Calculated properties

Compound; System; Theory; Remark; Result
2-atom Ti cluster adsorbed on H-passivated Si(100)-2×1, one H bonded to every dimer atom; energetically lowest form found, including reactive binding to the surface; r2SCAN+rVV10; it reacts with the surface, and a lower structure may well be missing; "smallest Ti-Ti separation within the cluster 2.57 Å; min. distance to a surface hydrogen atom 1.82 Å; net Bader charge of the cluster 2.47 e; Σm_Hirshfeld over the cluster atoms (spin only) 0.2 μ_B; cluster/support interaction energy with the isolated cluster kept at its adsorbed geometry (positive for attraction) 5.82 eV"
Ti_4 on TiN(111) with the next N plane completely substituted by O; lowest in energy among the heaped or upright isomers; r2SCAN+rVV10; an idealized termination; "smallest Ti-Ti separation within the cluster 2.56 Å; min. distance to a surface oxygen atom 2.01 Å; net Bader charge of the cluster 3.44 e; Σm_Hirshfeld over the cluster atoms (spin only) 2.5 μ_B; cluster/support interaction energy with the isolated cluster kept at its adsorbed geometry (positive for attraction) 10.72 eV"
a 6-atom Ti cluster on graphene; lowest heaped or upright form; r2SCAN+rVV10; -; "smallest Ti-Ti separation within the cluster 2.32 Å; min. distance to a surface carbon atom 2.33 Å; net Bader charge of the cluster 2.58 e; Σm_Hirshfeld over the cluster atoms (spin only) 5.8 μ_B; cluster/support interaction energy with the isolated cluster kept at its adsorbed geometry (positive for attraction) 5.03 eV"
6-atom Ti cluster on the Mo(110) surface; most stable of the structures adsorbed flat; r2SCAN+rVV10; -; "smallest Ti-Ti separation within the cluster 2.76 Å; min. distance to a surface molybdenum atom 2.54 Å; net Bader charge of the cluster 3.67 e; Σm_Hirshfeld over the cluster atoms (spin only) 0.9 μ_B; cluster/support interaction energy with the isolated cluster kept at its adsorbed geometry (positive for attraction) 21.57 eV"
GaN(10-10)-supported Ti_4 cluster (bare support); lowest in energy among the heaped or upright isomers; r2SCAN+rVV10; -; "smallest Ti-Ti separation within the cluster 2.50 Å; min. distance to a surface nitrogen atom 2.02 Å; net Bader charge of the cluster 2.40 e; Σm_Hirshfeld over the cluster atoms (spin only) 3.4 μ_B; cluster/support interaction energy with the isolated cluster kept at its adsorbed geometry (positive for attraction) 8.46 eV"